First-principles data

[rSCAN] magnesium mercury sulfide MgHgS2 [Pmc21], (010) face, 21.0 Å slab: electron affinity = 4.78 eV
[MACE-MPA-0 (machine-learned potential)] Mg3Ag2Ga9 intermetallic [C2/m], Ag-site Cu, 1-in-4 replacement: substitution energy = -0.21 eV
[r2SCAN] PdCu2 [I4/mmm], neutral H interstitial, 27-atom cell: average DOS within approximately ±0.4 eV of the Fermi level = 0.262 states/eV per atom
[r2SCAN] CGe7Si5Sn3 [Cm], neutral missing Ge atom (site 1 of 7), 48 atoms per supercell: average DOS within approximately ±0.4 eV of the Fermi level = 0.142 states/eV per atom
[r2SCAN] magnesium iron fluoride MgFeF4 [C2/c], F-site Cl (next to 1 Fe and 2 Mg), 1-in-16 replacement: substitution energy = 2.92 eV
[PBEsol] BiSb7P6Se2 [Cm]: average DOS within approximately ±0.4 eV of the Fermi level = 0.357 states/eV per atom, excess enthalpy over a mechanical mixture of Pm Bi4P3Se and Pm Sb4P3Se = 1.172 meV/atom
[PBEsol] Fe5Ga2Si [I4/mmm], Hg substituting for Ga, 25% Hg: cell length a = 3.908 Å, lattice parameter c = 12.27 Å, mean distance between the dopant and its 14 nearest neighbours = 2.732 Å, lattice volume change on a per-atom basis = 7.255 %
[LDA] TaW2Mo intermetallic [Immm], (010) face, 6.7 Å slab: electron work function = 4.71 eV
[HSE06] Y6PdBi2 intermetallic [P31m], neutral missing Y atom (11-fold site), 27-atom supercell, elemental reference states (remark: doubtful: it includes the strain energy of another functional's geometry): E_form = 1.65 eV
[PBEsol] Sb2O3 (diantimony trioxide) [P21/c]: average distance from Sb to its 5 nearest neighbors = 2.277 Å
[HSE06] AgInS2 [Pna21], (100) surface, 7.0 Å film: average nearest-neighbor distance = 2.416 Å, film thickness (nucleus to nucleus) = 5.231 Å, shortest interatomic distance d_min = 2.392 Å
[MEAM (force field)] Mn3Fe4Co2Ni intermetallic [Pmmm], (110) face, 6.0 Å slab: γ_surf = 1.79 J/m2